DFT results

[HSE06 hybrid DFT] lithium cadmium borate (LiCdBO3) in P-1, (110) surface, 13.1 Å slab: calculated band gap = 3.97 eV
[HSE06 hybrid DFT] Ba7Sr4Ca, slab cut parallel to the (10-10) plane, thickness ≈ 12 Å, indices referred to the ordered cell, K substituted for the outermost Ba: calculated band gap = 0.00 eV
[DFT (PBEsol)] MgMnIn4Se8 in R3m (remark: not the ground state): density of states within about 0.4 eV of the Fermi level = 0.156 states/eV per atom, spin polarisation near the Fermi level = 52.64 %, largest spin moment on one atom = 4.209 μB
[rev-vdW-DF2] Sr2Ir, slab cut parallel to the (110) plane, approx. thickness 8 Å, Pt instead of the outermost Ir: work function = 2.97 eV
[HSE06 hybrid DFT] Cu2SnS3 in Cc: calculated widest gap near the Fermi level = 0.776 eV, calculated gap between filled and empty levels = 0.776 eV
[HSE06 hybrid DFT] Cu2InAlS2Se2 in C2, (100) surface, 13.8 Å film: mean distance to the nearest neighbour = 2.343 Å, distance between the film's outermost nuclei = 13.94 Å, shortest distance between two atoms = 2.210 Å
[MS0] Hf2S3Se, 2D form: ionization potential = 6.42 eV
[PET-OMat-S (machine-learned potential)] Y3Sc5N8 in C2/m, As substituting for N (site 1 of 4), 1 in 16: substitution energy = 3.72 eV